{"formula": "C11b Ti2Pd", "xc": "PET-OMat-S (machine-learned potential)", "remark": "doubtful: it includes the strain energy of another functional's geometry", "heat of formation [eV per atom]": -0.5}
{"formula": "Ge5 Si9", "sg": "R3m", "xc": "AM05", "remark": "doubtful: it includes the strain energy of another functional's geometry", "heat of formation [eV per atom]": 0.0}